Calculated properties

Task: estimate the DFT-PBEsol result for the band of the skeletal bend at CH bonded to two C and Hf (the lower in wavenumber of 2 such; 2 modes per cell) at the reacting site after the step O-Hf(C5H5)(NMe2)(OH)* + H2O → O-Hf(C5H5)(OH)2* + HNMe2 (earlier: HfCp(NMe2)3 binds at O-H and loses NMe2 as HNMe2, then H2O replaces the grafted group's NMe2 with OH, releasing HNMe2) on α-cristobalite SiO2(101) with 4.9 single silanols per nm² (1.6 nm² cell) (remark: such values missed their lab check in r2SCAN+rVV10; the product may have lower forms).
Answer: harmonic wavenumber (intensity-weighted mean) 613 cm-1

Q: What does r²SCAN+rVV10 give for the reaction 1/2 I2(g) → I(surface) on rhodium (100) surface, bare before adsorption, with 0.9 × 10¹⁴ I atoms/cm² adsorbed (A = 1.15 nm² per surface cell) (remark: this method missed its lab check; its electronic state is in doubt)?
A: The mean reaction energy (from zero up to this coverage) is -3.06 eV.

Task: estimate the PBEsol on HSE06 geometries result for In-site Au (Au_In) in In1 P1 (charge +1, spin 3/2, about Td symmetry, nucleus: In with 4 P at 2.55 to 2.59 Å, 4.14 Å from the atom with the most spin, mean of 12 alike) (remark: the ground state is unsure; a mean over unlike nuclei or directions; not a gapped ground state in this method; the isotropic part lacks core polarization).
Answer: isotropic ¹¹⁵In hyperfine coupling a -2.94 MHz and axial ¹¹⁵In hyperfine coupling b (A∥ = a + 2b) 2.68 MHz

Task: estimate the DD-r²SCAN result for Sn-site Pd (Pd_Sn) in rutile SnO₂ (space group No. 136) (net magnetization 1 μB (q = +1), 0 μB (q = 0)) (remark: such values missed their lab check).
Answer: emission width at 0 K (electron capture at charge +1) 0.50 eV

Task: estimate the r²SCAN+rVV10 result for P21/c ZrO₂ co-doped with 6.25% La and 6.25% Sc on the cation sublattice, charge-compensated by vacancies on 3.12% of O sites (σ = 0, single SQS configuration, Zr₂₈La₂Sc₂O₆₂) (remark: not checked against measurements; a more distorted form of the stress-free polar phase is lower).
Answer: energy relative to the polar Pca21 phase -17.9 meV per formula unit

Q: What does optB88-vdW//rev-vdW-DF2 give for TaBr₅ adsorbed on Si-terminated TaSi₂(101̄2) precovered with 13.8 H per nm² (lateral cell area: 1.53 nm²) (remark: the same calculation in rev-vdW-DF2 missed its lab check on clean surfaces; it may split as it lands)?
A: The adsorption energy (negative if bound) is -1.25 eV.

Q: What does ωB97M-V/SMD//B3LYP-D4 give for the fourth transition state in the aqueous cleavage of the Si-N bond of Si(SiH3)2(NH2)-NHSiH3 (a cluster model of silicon-rich nitride) by OH⁻ (3 further explicit waters, etchant at 1 mol/L, associative path; at this point: H transfer)?
A: The Si-N Wiberg bond order (bond to the leaving group) is 0.48, the intrinsic atomic orbital charge on the central Si is 1.17 e and the intrinsic atomic orbital charge on the leaving N is -1.02 e.

Q: What does LAK on r²SCAN geometries give for a Zn atom (neighbours O at 1.91 and 1.94 Å; H at 1.55 Å; nearest metal Zn at 2.95 Å; 1.55 Å from the defect) at an O vacancy with one H 2.1 Å away (charge -1; as H on metal; the missing O was bonded to 1 Ga and 3 Zn; the metals nearest to the vacant site are Ga at 1.7 Å, Zn at 1.8 Å, Zn at 2.0 Å, Zn at 2.6 Å and Zn at 2.7 Å) in a-InGaZnO₄ obtained at a quenching rate of 270 K ps⁻¹ (remark: such values missed their lab check; a learned potential made the glass; it may ionize in a larger cell; metals trap two of the electrons, and in HSE06 such forms are almost never as stable as charge +1; includes a lasting rearrangement of the glass)?
A: The quadrupole coupling C_Q of ⁶⁷Zn is 54.1 MHz and the field-gradient asymmetry η is 0.43.

Task: estimate the DFT (r2SCAN) result for S trapped at a vacancy of Rh in Al1 Rh1 (space group No. 221) (8 Al and 5 Rh around S, counting Rh vacancy formation relative to pure Rh, S supplied by H₂S with loss of H₂) (remark: not checked against measurements).
Answer: solution energy (without zero-point energy) 4.28 eV and solution energy (with zero-point energy) 4.18 eV

Task: estimate the DFT (r2SCAN) result for In on Hf's site in HfO2 (space group Pca21) (net spin 0 μB at charge -1 and 1 μB at charge -2) (remark: one charge is never the lowest (negative U); one charge would lose its carrier to a band; such energies were too low in their lab check).
Answer: vertical photoionization energy (electron release from charge -2) 0.53 eV and vertical emission energy if radiative (hole capture at charge -2) 4.40 eV

Task: estimate the harmonic transition-state theory on rev-vdW-DF2 result for the reaction Si3H8* → SiH3SiH2SiH2* + H* on Co/Si-terminated CoSi(100) precovered with 8.5 Cl per nm² (1.17 nm² cell) (remark: this method missed its lab check on clean surfaces' barriers; the surface itself rearranges; the layer rearranges into a higher form than its reference, and a lower one may exist).
Answer: log10 of the backward rate constant in s⁻¹ (300 °C, per site at unit coverages) 10.9 and log10 of the reaction probability per collision from the gas (300 °C, if the layer doesn't block it) -9.8

Task: estimate the DFT-PBEsol result for an individual antimony adatom on the surface of monolayer 1T-ZrS₂ (remark: the same calculation in r2SCAN+rVV10 missed its lab check on barriers).
Answer: hopping diffusion barrier in the easiest direction 0.401 eV

Task: estimate the r²SCAN-D4//ωB97X-D3(BJ) result for the gas-phase protolysis AlCl3 + PH3 → Al(PH2)Cl2 + HCl.
Answer: reaction enthalpy at 298 K 99.6 kJ/mol

Task: estimate the r²SCAN+rVV10 result for (Ga, P):HfO₂, antipolar orthorhombic Pbca, Ga/(all cations) = 9.38%, P/(all cations) = 9.38% (σ = 0, single SQS configuration, Hf₂₆Ga₃P₃O₆₄) (remark: not checked against measurements).
Answer: energy relative to the monoclinic phase 159.0 meV per formula unit

Q: What does DFT-PBEsol give for Ru substituting for Al at the coincidence interface of NiAl(110) with Si-terminated 3C-SiC(111) (one solute atom per 1.16 nm², matched at 10:14 surface cells, rotated by 10.9°, SiC strained by 1.4% and -0.6%) (remark: the same calculation in r2SCAN missed its lab check; an idealized interface, with no sites tried inside the SiC; includes a transfer of charge that parted faces wouldn't have)?
A: The Rice-Wang change in the work of separation per solute atom (negative if embrittling) (solute on the SiC fracture surface) is 1.54 eV.

Q: What does r²SCAN with HSE06 band edges give for Li-site Sr (Sr_Li) in rhombohedral LiNbO₃ (space group No. 161) (remark: a further charge may be stable; this method missed its lab check)?
A: The highest stable charge is 1 e and the lowest stable charge is 0.00 e.

Task: estimate the DFT (r2SCAN) result for a free-standing 1.13 nm thick (110) film of Co1 Si2 (space group No. 225) (6-atomic-layer slab, ordered Cl adsorption on the top side at a coverage of 5 × 10¹⁴ atoms/cm², conduction along [11̄0] at 300 K) (remark: not checked against measurements).
Answer: ballistic conductance per width (Fermi level shifted by -0.2 eV) 7.14 G₀/nm, ballistic conductance per width (Fermi level shifted by -0.1 eV) 7.70 G₀/nm, ballistic conductance per width (Fermi level shifted by +0.1 eV) 8.99 G₀/nm and ballistic conductance per width (Fermi level shifted by +0.2 eV) 9.29 G₀/nm

Task: estimate the PBEsol ΔSCF on r²SCAN+rVV10 geometries result for a C atom (in C13H17HfO; bonded to 3 H and C; 1.7 Å above the adsorbate-free surface's top heavy atom) of reacted Hf(MeCp)2Me(OMe) (split into C13H17HfO (on O) and CH3 (on Ru)) on O-precovered Ru(0001) (0.25 ML, hcp sites, 2×2) (coverage 0.57 × 10¹⁴ cm⁻²) (remark: its lab check passed, but had no case like this; other products may be lower).
Answer: core-level C 1s binding energy (from the Fermi level, calibrated to one measured line) 284.41 eV

Q: What does HISS give for In-site Ca (Ca_In) in bixbyite In₂O₃ (space group No. 206) (In site with O coordination number 6 and average bond distance 2.18 Å, supercell moment 2 μB for charge +1, 1 μB for charge 0) (remark: the same atoms are lower as another defect; such values missed their lab check)?
A: The effective phonon energy (charge +1, along the +1/0 configuration coordinate) is 26 meV, the relaxation energy (charge 0, from the geometry of charge +1) is 1.48 eV, the Huang Rhys factor (charge 0, from the geometry of charge +1) is 42, the effective phonon energy (charge 0, along the +1/0 configuration coordinate) is 33 meV and the emission width at 0 K (electron capture at charge +1) is 0.53 eV.

Q: What does DFT (r2SCAN) give for an In atom (bonded to 6 O; 3.63 Å from the defect) at an O vacancy (charge +2; the missing O was bonded to 2 In and 1 Zn; nearest metals Zn at 2.1 Å, In at 2.5 Å, In at 2.5 Å, Zn at 2.6 Å and In at 3.4 Å) in amorphous In-Zn oxide (In:Zn = 5:1) (remark: not checked against measurements; a learned potential made the glass; without the cell's charged background, about 0.2 eV higher per unit of positive charge; with the core hole its sign may differ)?
A: The initial-state In 1s binding-energy shift (relative to its element's mean in the defect-free film) is -0.26 eV and the initial-state In 1s binding-energy shift (relative to the same atom without the defect) is -0.16 eV.

Task: estimate the harmonic transition-state theory on RPBE//rev-vdW-DF2 result for the conversion of Ti(cyclo[CCHCHCHCHCH])* to Ti* and cyclo[CCHCHCHCHCH]* on Ti₅Si₃(0001) with both Si and Ti in the terminating layer (remark: the program warned about an electronic state; no saddle, and the path may rise further).
Answer: log10 of the forward rate constant in s⁻¹ (200 °C) 6.1, log10 of the forward rate constant in s⁻¹ (300 °C) 7.4, log10 of the forward rate constant in s⁻¹ (400 °C) 8.4 and log10 of the backward rate constant in s⁻¹ (300 °C, per site at unit coverages) 9.6

Q: What does optB86b-vdW on r²SCAN geometries give for dissolved Fe in NbAl3 (space group I4/mmm) (rich limits set by the pure elements or spontaneous vacancies, ignoring other compounds) (remark: the same calculation in r2SCAN missed its lab check)?
A: The equilibrium activation energy of diffusion by Al vacancies, from its most stable site (Nb-rich) is 2.71 eV and the equilibrium activation energy of diffusion by Al vacancies, from its most stable site (Al-rich) is 4.84 eV.

Task: estimate the r²SCAN molecular dynamics result for the recoil ejection of W from the surface of initially bare W(110), then modified (added H: 10.6 per nm²) (kick along the outward normal to the W atom, which has 10 W-W and 3 W-H bonds to the surface and lies 1.06 Å below the highest atom, 0.85 nm² cell at 0 K, one trajectory after a recoil of 11.64 eV).
Answer: rise of the W (at 16.19 fs) 0.55 Å, rise of the W (at 31.59 fs) 1.03 Å, rise of the W (at 48.81 fs) 1.52 Å, rise of the W (at 70.35 fs) 2.04 Å, rise of the W (at 94.55 fs) 2.52 Å and rise of the W (at 125.14 fs) 3.02 Å

Q: What does hybrid DFT (HSE06) give for Al-site Zn neighboring Al-site Hf (Zn_Al–Hf_Al) in Al1 N1 (charge +1, spin 1/2, about Cs symmetry, nucleus: N with 3 Al at 1.85 to 1.88 Å and 1 Zn at 1.96 Å, 3.31 Å from the atom with the most spin, mean of 2 alike)?
A: The net p spin on the atom (in its PAW sphere) is 0.042 electrons.

Task: estimate the LAK on r²SCAN geometries result for an In atom (bonded to 5 O; 2.07 Å from the defect) at an O vacancy with one H 3.7 Å away (charge +1; as H on metal; the missing O was bonded to 3 In and 1 Zn; the metals nearest to the vacant site are Zn at 1.6 Å, In at 2.1 Å, In at 2.6 Å, Zn at 3.0 Å and In at 3.0 Å) in amorphous multicomponent oxide with In, Ga and Zn cations in a mole ratio of 5:1:3 (remark: such values missed their lab check, which had only other elements; a learned potential made the glass; the sign means little, as η is near 1).
Answer: quadrupole coupling C_Q of ¹¹⁵In 181 MHz

Q: What does rev-vdW-DF2 give for the reaction AlCpI* → AlI* + (Cp)* on Al/Cu-terminated η2-CuAl(001) (axes b < c < a) (remark: the saddle has no imaginary mode on a rigid slab)?
A: The Al-C distance in the transition state (breaking bond) is 3.12 Å and the zero-point correction to the forward barrier is -0.08 eV.

Q: What does DFT (r2SCAN) give for a P interstitial defect (Pᵢ) in Nb1 Si2 (space group No. 180) (at 1 bar P2, assuming no compound formation) (remark: not checked against measurements)?
A: The log10 of the solubility in P atoms per host atom (100 °C) is -33.2, the log10 of the solubility in P atoms per host atom (400 °C) is -20.8 and the log10 of the solubility in P atoms per host atom (800 °C) is -15.0.

Q: What does DFT (r2SCAN) give for an O atom (bonded to 2 In and 1 Ga; 3.76 Å from the defect) at an O vacancy holding two H (charge 0; as two H on metals; the missing O was bonded to 3 In and 1 Zn; nearest metals In at 2.2 Å, Zn at 2.2 Å, In at 2.3 Å, In at 2.5 Å and Ga at 3.2 Å) in amorphous multicomponent oxide with In, Ga and Zn cations in a mole ratio of 4:1:1 (remark: not checked against measurements; a learned potential made the glass; with the core hole its sign may differ)?
A: The initial-state O 1s binding-energy shift (relative to its element's mean in the defect-free film) is -0.24 eV and the initial-state O 1s binding-energy shift (relative to the same atom without the defect) is 0.07 eV.

Q: What does ωB97M-V/SMD//B3LYP-D4 give for the aqueous cleavage of the Ge-Ge bond of Ge(GeH3)(OH)2-GeH3 (a cluster model of germanium) by water (6 further explicit waters, in pure water, direct path with no adduct) (remark: this method missed its lab check; ωB97M-V's barriers for Ge and SiGe are far above those from measured etch rates)?
A: The Gibbs energy barrier at 25 °C (largest rise from the reactants or any minimum reached first) is 129.6 kJ/mol and the log10 of the Eyring rate per bond in s⁻¹ (25 °C, in pure water) is -9.9.

Q: What does r²SCAN-D4//ωB97X-D3(BJ) give for the pre-reaction complex of the gas-phase silylation InCl₃ + Si₂Cl₆ → In(SiCl₃)Cl₂ + SiCl₄ (singlet spin state) (remark: not checked against measurements)?
A: The enthalpy at 298 K relative to the separated reactants is -25.1 kJ/mol.

Task: estimate the LAK on r²SCAN geometries result for an O atom (bonded to 2 In and 1 Ga; 3.47 Å from the defect) at interstitial H (charge +1; as a hydroxyl; nearest metals In at 2.5 Å, Ga at 2.5 Å, Ga at 2.7 Å, Ga at 3.1 Å and Ga at 3.1 Å) in amorphous indium gallium oxide with an atomic In:Ga ratio of 1:1 (remark: such values missed their lab check; a learned potential made the glass; includes a lasting rearrangement of the glass).
Answer: quadrupole coupling C_Q of ¹⁷O 4.54 MHz

Q: What does DFT (r2SCAN) give for an extra Mo atom in amorphous Al3O3N (charge +2, mean over cells) (remark: not checked against measurements; a learned potential made the glass; a lower path may be missing)?
A: The barrier to migrate 10 Å from its lowest site is 3.54 eV.